[ωB97M-V/SMD//B3LYP-D4 with no outer waters] [AsO(OH)₃](aq), tetrahedral, singlet: As–oxo Wiberg bond index = 1.24, Wiberg bond index (WBI) between As and the hydroxo ligand = 0.77